Calculated properties

[PBEsol on HSE06 geometries] ZnO, complex formed by a silver substitutional on zinc and a hydrogen interstitial defect (Ag_Zn–H_i), charge +1, spin 1/2, about Cs symmetry, nucleus: Zn with 4 O at 1.96 to 2.01 Å, 3.76 Å from the atom with the most spin (remark: sensitive to the k-mesh): C_Q(⁶⁷Zn) = 6.19 MHz, integrated spin magnetization in the atom's Voronoi volume = 0.013 electrons
[r²SCAN on HSE06 geometries] wurtzite AlN [P63mc], Ca on Al's site next to Zn on Al's site, charge +1, spin 3/2, about Cs symmetry, nucleus: Zn with 4 N at 1.97 to 2.07 Å, part of the defect, 3.96 Å from the atom with the most spin (remark: a state with opposed spins is lower; the ground state is unsure): C_Q(⁶⁷Zn) = 32.2 MHz, integrated spin magnetization in the atom's Voronoi volume = 0.053 electrons
[PBEsol on HSE06 geometries] GaN, complex formed by a beryllium substitutional on gallium and a zinc substitutional on gallium (Be_Ga–Zn_Ga), charge -1, spin 1/2, about C1 symmetry, nucleus: Zn with 4 N at 1.97 to 2.30 Å, part of the defect, 2.3 Å from the atom with the most spin: C_Q(⁶⁷Zn) = 43.4 MHz, integrated spin magnetization in the atom's Voronoi volume = 0.042 electrons
[r²SCAN on HSE06 geometries] bixbyite In2O3 [Ia-3], Zn on In's site next to interstitial F, charge -1, spin 1/2, on the In site with 6 O at a mean 2.18 Å, about C1 symmetry, nucleus: Zn with 6 O at 2.01 to 2.28 Å, part of the defect, 2.01 Å from the atom with the most spin: C_Q(⁶⁷Zn) = -17.9 MHz, integrated spin magnetization in the atom's Voronoi volume = 0.005 electrons
[PBEsol on HSE06 geometries] InGaZnO4 [P2/m, No. 10], complex formed by a tungsten substitutional on indium and a zinc antisite on the gallium site (W_In–Zn_Ga), Ga and Zn ordered in rows, charge +1, spin 1/2, on the In site with 6 O at a mean 2.19 Å, about C1 symmetry, nucleus: Zn with 4 O at 1.96 to 2.04 Å, 3.61 Å from the atom with the most spin: C_Q(⁶⁷Zn) = 8.09 MHz, integrated spin magnetization in the atom's Voronoi volume = 0.002 electrons
[HSE06 hybrid DFT] β-Ga2O3, complex formed by a carbon substitutional on oxygen and a zinc substitutional on gallium (C_O–Zn_Ga), charge 0, spin 1/2, on the Ga site with 4 O at a mean 1.84 Å and the O site with 3 Ga at a mean 1.87 Å, about C1 symmetry, nucleus: Zn with 3 O at 1.88 to 1.95 Å and 1 C at 2.15 Å, part of the defect, 2.15 Å from the atom with the most spin: C_Q(⁶⁷Zn) = 31.0 MHz, EFG asymmetry (V_xx − V_yy)/V_zz = 0.44, integrated spin magnetization in the atom's Voronoi volume = 0.105 electrons, site-projected net spin of s character (PAW sphere) = 0.019 electrons, p-projected spin magnetization within the atom's PAW sphere = 0.047 electrons, d contribution to the site's PAW-sphere spin magnetisation = 0.026 electrons